Calculated properties

Formula, System, Functional, Remark, "Core-level C 1s binding energy (from the Fermi level, calibrated to one measured line) [eV]"
bare W(110), "C atom (in C2H5; bonded to 2 H and C, and to 3 W of the surface; one of 2 alike) of the adsorbed product of the step ZnEt* → Zn* + Et* (earlier: ZnEt2 dissociates at its bond to Et), coverage 0.88 per nm²", r2SCAN ΔSCF on r2SCAN+rVV10 geometries, "its lab check passed, but had no case like this; the product may have lower forms", 284.84